Computed values

* Mo(110) (clean surface), reaction MoCl5 → MoCl4* + Cl* at a full inhibitor layer of butyl(dimethylamino)dimethylsilane (bound by SiMe2(nBu)(NMe2) → SiC8H20N* + ½ H2; 2.0 per nm²), less one molecule per cell,, 1.54 nm² periodic slab, gas held at 10 Pa: transition-state theory on optB88-vdW//r²SCAN+rVV10 (remark: not checked against measurements; from a constrained structure, not a true saddle; its electronic state is in doubt; with estimated vibrations) lg(k/s⁻¹) for the reaction starting from the adsorbed state, 400 °C 12.7